We ran r2SCAN on r2SCAN+rVV10 geometries on an F atom (bonded to 3 Rh of the surface; one of 2 alike) of reacted ClF3 (split into Cl (on Rh) and 3 × F (on Rh)) on clean Rh(111) (coverage 1.01 per nm²) (remark: other products may be lower) and found that its Bader charge of F (ground state) is -0.62 e, its Bader charge of F (with the core hole, counting its charge) is -0.04 e, its adsorbate's gain of Bader electrons with the core hole (which overstates the charge transfer) is 0.46 and its range of the initial-state F 1s shifts over the like atoms (highest less lowest) is 0.11 eV.
We ran optB88-vdW//rev-vdW-DF2 on the surface reaction CH$_3$N(CH$_3$)CH$_2$CH_ads → N(CH$_3$)$_2$_ads + CH$_2$CH_ads on CoSi$_2$(111), Si termination (remark: the same calculation in rev-vdW-DF2 missed its lab check; no saddle was found on the path) and found that its energy of the proposed path's top above the adsorbed reactant is 0.81 eV.